Computed values

At the PBEsol+DMFT level, Fe on the Al site (site 2 of 5) in titanium trialuminide (I4/mmm, #139) (8.33% Fe substitution) shows a maximum PM-phase persistent d-shell moment of 1.110 μB and a highest instantaneous on-site magnetic moment of the d electrons of 2.036 μB.
According to LDA, K2PbSn2Se4 (C2/m) (remark: doubtful) has a hole eff. mass (directional harmonic avg.) of 0.300 m_0.
At the LDA level, Cs2TiClBr5 (I4mm, #107) (remark: doubtful: it includes the strain energy of another functional's geometry) shows an enthalpy of formation of -1.92 eV atom⁻¹.
According to HSE06, AuBiOSe (P2_1, #4) has a calculated widest band gap in the vicinity of the Fermi level of 1.547 eV and a calculated energy separation between the highest filled and lowest empty states of 1.547 eV.
At the r²SCAN level, Sc on the Zr site in ZrPtGa (P-62c, #190) (on 1 of 12 sublattice sites) shows a substitution energy E_sub of -0.26 eV.
According to r²SCAN, the Ag2BiSbSe4 (110) surface (Imma, #74) (t_film = 5.7 Å) has an ionisation energy of 4.81 eV.
According to LDA, Te on the Ru site in C54 RuAl2 (on 1 of 8 sublattice sites) (remark: doubtful: it includes the strain energy of another functional's geometry) has a substitution energy E_sub of 6.03 eV.
At the LDA level, the Ca2Cu2Ga (100) surface (Immm, #71) (t_film = 4.2 Å) shows a surface energy σ of 1.24 J/m².
At the PBEsol level, Zn on the Cu site in TiCoCu (P4/nmm, #129) (on 1 of 8 sublattice sites) (remark: doubtful: the run may have ended in a false, metastable or unconverged electronic or spin state) shows a spin polarisation near the Fermi level of -18.41 % and a net spin magnetic moment per cell of 2.166 μB.
At the r²SCAN level, WCr3 (P4/mmm, #123) (remark: doubtful) shows a unit cell dimension a of 4.228 Å and a unit-cell parameter c of 2.989 Å.
At the r²SCAN+D3(BJ) level, B on the Zn site in zinc blende ZnSe (F-43m, #216) (on 1 of 16 sublattice sites) shows a substitution energy E_sub of 4.08 eV.
According to HSE06, Pd on the Au site in CaMg2Au2 (P2/m, #10) (on 1 of 12 sublattice sites) has a density of states within about 0.4 eV of the Fermi energy of 0.381 states/eV per atom.
At the EV93 level, the (11-20) surface of In2Ga2PSb3 (P3m1) (10.8 Å film) shows a calculated band-gap energy of 1.03 eV.
At the r²SCAN level, the L21 VRu2Ga (110) surface (t_film = 6.3 Å) shows a density of states within about 0.2 eV of the Fermi energy of 0.821 states/eV per atom.
At the r²SCAN level, Re on the Ni site in CsCl-type nickel monoaluminide (on 1 of 16 sublattice sites) shows a density of states within about 0.4 eV of the Fermi energy of 0.461 states/eV per atom.
At the r²SCAN+D3(BJ) level, LaAt3 (Cmcm, #63) shows a cell volume per atom of 42.7 Å³/atom.
At the HSE06 level, Li on the Si site in X1-LSO (on 1 of 4 sublattice sites) shows a unit cell dimension a of 9.064 Å, a b lattice parameter of 6.753 Å, a unit-cell parameter c of 6.619 Å, a doped-site bond distance d_avg, averaged over the 4 nearest neighbours of 1.899 Å and a ΔV/V (per-atom volumes) of 0.196 %.
According to HSE12s, PbTi2O5 (Pmmn, #59) has a calculated band-gap energy of 4.25 eV.
According to r²SCAN, N on the O site (site 1 of 2) in 9R-barium ruthenate (on 1 of 18 sublattice sites) has a unit cell dimension a of 5.767 Å, a unit-cell parameter c of 21.58 Å, a doped-site bond distance d_avg, averaged over the 2 nearest neighbours of 1.786 Å and a ΔV/V (per-atom volumes) of 0.259 %.
According to WC, Nb2Mo2CN3 (P3m1, #156) has a density of states within about 0.4 eV of the Fermi energy of 0.416 states/eV per atom.
According to PET-OMat-S (machine-learned potential), Na6CdGe2 (C2/m, #12) has a cell volume per atom of 27.2 Å³/atom.
According to PBEsol, the (11-20) surface of Cd3ZnS3Te (R3m) (4.1 Å film) has a surface energy σ of 0.71 J/m².
At the HSE12s level, a (100) film of Ir4Al (about 9 Å thick ({310} on the underlying cubic axes), with Pt for the outermost Ir) shows an electron work function of 5.02 eV.
At the rVV10 level, Ga on the Sn site (site 1 of 2) in Sn2PtS3Se3 (P3m1, #156) (12.5% Ga substitution) (remark: doubtful: the moment doesn't fit the electron count, so bands are partly filled on this k-mesh) shows a net spin magnetic moment per cell of 0.556 μB and a maximum local spin moment of 0.037 μB.
At the rVV10 level, W3S4Te2 (Cm, #8) shows a hole eff. mass (directional harmonic avg.) of 0.869 m_0, a Hill-averaged shear modulus GH of 31.35 GPa, a VRH Young's modulus of 78.37 GPa and a Poisson's ratio (Hill) of 0.250.
According to r²SCAN, Sc2Ir3In2 (Cm, #8) has a density of states within about 0.4 eV of the Fermi energy of 0.546 states/eV per atom.
At the HSE06 level, the Ti4Ir2Co (10-11) surface (R-3m, #166) (t_film = 10.9 Å) (remark: doubtful: the run may have ended in a false, metastable or unconverged electronic or spin state) shows a density of states within about 0.2 eV of the Fermi energy of 0.449 states/eV per atom, a spin polarisation near the Fermi level of 2.33 % and a maximum local spin moment of 1.853 μB.
At the r²SCAN+rVV10 level, purple plague (AuAl2) shows a density of states within about 0.4 eV of the Fermi energy of 0.287 states/eV per atom.
According to PBEsol, a (0001)-oriented film of Ga2PAs (around 13 angstroms thick, outermost gallium swapped out for aluminum) has an electron work function of 3.92 eV.
According to r²SCAN, a two-dimensional crystal of Hf2Ti2Se7Te has a unit cell dimension a of 3.692 Å, a b lattice parameter of 12.84 Å and a thickness between the outermost atoms of 3.449 Å.
According to r²SCAN, C on the S site (site 2 of 2) in HfZr3S6 (C2/m, #12) (on 1 of 18 sublattice sites) has a unit cell dimension a of 6.276 Å, a b lattice parameter of 10.82 Å, a unit-cell parameter c of 6.302 Å, a doped-site bond distance d_avg, averaged over the 4 nearest neighbours of 2.215 Å and a ΔV/V (per-atom volumes) of -0.731 %.
According to PET-MAD-S 1.6 (machine-learned potential), the Mg5In2Sn2 (001) surface (C2/m, #12) (t_film = 6.2 Å) has a surface energy σ of 0.65 J/m².